Simulation summary

According to WC, IrB$_2$ in Pmmn, orthorhombic (at 5 GPa) has a DOS within ~0.2 eV of E$_F$ of 0.268 states/eV per atom. At the HISS level, Ni$_2$PtRu$_6$ in P$\bar{3}$m1, trigonal shows a DOS within ~0.2 eV of E$_F$ of 0.789 states/eV per atom. At the PBEsol level, Mo$_2$VRuN$_2$ in Amm2, orthorhombic shows a DOS within ~0.2 eV of E$_F$ of 0.921 states/eV per atom. At the HSEsol level, NiIrMo in P2$_1$/m, monoclinic shows a DOS within ~0.2 eV of E$_F$ of 0.536 states/eV per atom. At the mBEEF level, MgLuNi4 in F-43m shows a DOS within ~0.2 eV of E$_F$ of 0.682 states/eV per atom. According to r2SCAN-L, Al$_2$Ga$_3$Zr$_3$ in Pmmm, orthorhombic (+1.5% biaxial (100) strain at constant perpendicular cell length) has a DOS within ~0.2 eV of E$_F$ of 0.494 states/eV per atom, a strain energy E$_s$ of 4.363 meV per atom and a half-trace of the in-plane stress tensor (compression negative) of 3.178 GPa. According to r²SCAN, Sc$_2$In$_3$P$_5$ in R$\bar{3}$m, rhombohedral has a DOS within ~0.2 eV of E$_F$ of 0.172 states/eV per atom. According to mBEEF, Ti$_2$S in P6$_3$/mmc, hexagonal has a DOS within ~0.2 eV of E$_F$ of 0.720 states/eV per atom. According to r²SCAN, Bi$_2$SnTi$_6$ in P$\bar{6}$2m, hexagonal (lattice parameters set to Zr$_6$SnBi$_2$ values) has a DOS within ~0.2 eV of E$_F$ of 1.039 states/eV per atom, a VRH shear modulus G of 13.00 GPa, a polycrystalline Young's modulus (Hill) of 34.71 GPa, an elastic stiffness coefficient c$_{11}$ of 51.39 GPa, an elastic stiffness coefficient c$_{12}$ of 37.80 GPa and an elastic stiffness coefficient c$_{13}$ of 18.13 GPa. According to r²SCAN, GaPt$_2$Pd$_4$La$_2$ in C2/m, monoclinic has a DOS within ~0.2 eV of E$_F$ of 0.371 states/eV per atom. According to r²SCAN, Ni$_2$CoFe in I4/mmm, tetragonal (+2.4% biaxial (001) strain at constant perpendicular cell length) has a DOS within ~0.2 eV of E$_F$ of 0.626 states/eV per atom, an avg. Fermi velocity v$_F$ of 4.087 10⁵ m/s, a near-E$_F$ spin polarization of -55.23 %, a largest local magnetic moment (spin contribution) of 3.044 μB, a strain energy E$_s$ of 16.54 meV per atom and a half-trace of the in-plane stress tensor (compression negative) of 9.681 GPa. According to AM05, Al3Cu4 in I4/mmm (-1% uniaxial strain along [001]) has a DOS within ~0.2 eV of E$_F$ of 0.192 states/eV per atom. At the PBEsol level, Nb2Pd7 in C2/m (remark: doubtful: it relaxed to a cell whose proportions differ from the given one's by over 8%) shows a DOS within ~0.2 eV of E$_F$ of 0.629 states/eV per atom. At the LAK level, Rh3IrAl4 in P4/mmm (at 2.5 GPa) shows a DOS within ~0.2 eV of E$_F$ of 0.247 states/eV per atom. According to PBEsol, Al$_3$Cu$_2$Co in P$\bar{3}$m1, trigonal (lattice parameters set to PtCu$_2$Al$_3$ values) has a DOS within ~0.2 eV of E$_F$ of 0.320 states/eV per atom. According to PBEsol, FeLa$_2$Te in R$\bar{3}$m, rhombohedral has a DOS within ~0.2 eV of E$_F$ of 1.570 states/eV per atom, an avg. Fermi velocity v$_F$ of 2.027 10⁵ m/s, a near-E$_F$ spin polarization of -64.98 %, an elastic stiffness coefficient c$_{11}$ of 75.86 GPa, an elastic stiffness coefficient c$_{12}$ of 34.12 GPa and an elastic stiffness coefficient c$_{13}$ of 35.35 GPa. According to r²SCAN, Sr$_3$N$_2$ in P$\bar{3}$m1, trigonal has a DOS within ~0.2 eV of E$_F$ of 0.852 states/eV per atom. At the SCAN+rVV10 level, Al$_3$CoPt$_2$ in P4/mmm, tetragonal shows a DOS within ~0.2 eV of E$_F$ of 0.384 states/eV per atom. According to HSE06, CoCuAuNi2 in P4mm (+1.6% biaxial strain in the (001) plane, other dimensions held) (remark: doubtful: the cell isn't fully relaxed) has a DOS within ~0.2 eV of E$_F$ of 0.291 states/eV per atom, a near-E$_F$ spin polarization of -16.16 %, a largest local magnetic moment (spin contribution) of 1.958 μB, a strain energy E$_s$ of -12.53 meV per atom and a half-trace of the in-plane stress tensor (compression negative) of 3.283 GPa. At the LDA level, NbS in P$\bar{6}$m2, hexagonal (+2.25% biaxial (0001) strain at constant perpendicular cell length) shows a DOS within ~0.2 eV of E$_F$ of 0.623 states/eV per atom, an avg. Fermi velocity v$_F$ of 5.557 10⁵ m/s, a strain energy E$_s$ of 18.72 meV per atom and a half-trace of the in-plane stress tensor (compression negative) of 8.963 GPa. At the PBEsol level, GaAu$_3$Ca$_2$ in R$\bar{3}$m, rhombohedral shows a DOS within ~0.2 eV of E$_F$ of 0.496 states/eV per atom, a VRH shear modulus G of 29.88 GPa, a polycrystalline Young's modulus (Hill) of 80.40 GPa, an elastic stiffness coefficient c$_{11}$ of 126.2 GPa, an elastic stiffness coefficient c$_{12}$ of 68.58 GPa and an elastic stiffness coefficient c$_{13}$ of 62.67 GPa. According to HSE06, UNi2P2 in I4/mmm (uniaxial [110] strain of +1.5%) has a DOS within ~0.2 eV of E$_F$ of 0.295 states/eV per atom, a near-E$_F$ spin polarization of 20.53 % and a largest local magnetic moment (spin contribution) of 2.034 μB. According to r2SCAN+SOC, Zr$_6$Ge$_2$N in P$\bar{3}$1m, trigonal (biaxial ε$_∥$ = -2%, (11$\bar{2}$0) plane) has a DOS within ~0.2 eV of E$_F$ of 0.646 states/eV per atom. According to HSE06, Ga$_2$TaZr$_3$ in P$\bar{3}$m1, trigonal has a DOS within ~0.2 eV of E$_F$ of 0.489 states/eV per atom. According to PBEsol, Ba2LuWO6 in P4/mmm (uniaxial [100] strain of +2%, laterally clamped) has a DOS within ~0.2 eV of E$_F$ of 0.277 states/eV per atom, a strain energy E$_s$ of 4.523 meV per atom and a tension-positive uniaxial stress of 5.291 GPa. At the PBEsol level, NbTaCaBaO$_6$ in F$\bar{4}$3m, cubic (lattice parameters set to BaSrTaNbO$_6$ values) shows a DOS within ~0.2 eV of E$_F$ of 0.259 states/eV per atom. According to PBEsol, AlW$_2$C in P6$_3$/mmc, hexagonal (+2.25% [11$\bar{2}$0]/[0001] shear strain) has a DOS within ~0.2 eV of E$_F$ of 0.627 states/eV per atom, a strain energy E$_s$ of 2.942 meV per atom and a tangential stress of 3.127 GPa. According to SCAN+rVV10, CrAl5 in P-62m has a DOS within ~0.2 eV of E$_F$ of 0.572 states/eV per atom, a near-E$_F$ spin polarization of -43.17 % and a largest local magnetic moment (spin contribution) of 2.308 μB. At the PBEsol level, Ti3Co2Au3 in P-62m (+3.38% shear strain between [11-20] and [0001]) shows a DOS within ~0.2 eV of E$_F$ of 0.757 states/eV per atom, a strain energy E$_s$ of 3.259 meV per atom and a tangential stress of 2.115 GPa. At the PBEsol level, WVTa$_2$N$_4$ in P3m1, trigonal (biaxial ε$_∥$ = -3.6%, (0001) plane) shows a DOS within ~0.2 eV of E$_F$ of 0.228 states/eV per atom, a strain energy E$_s$ of 68.51 meV per atom and a half-trace of the in-plane stress tensor (compression negative) of -32.55 GPa. At the PBEsol level, CuIrTi$_6$ in I4/mmm, tetragonal shows a DOS within ~0.2 eV of E$_F$ of 0.984 states/eV per atom. According to HISS, Au3Cu7 in C2/m (+1.2% uniaxial strain along [100]) has a DOS within ~0.2 eV of E$_F$ of 0.208 states/eV per atom.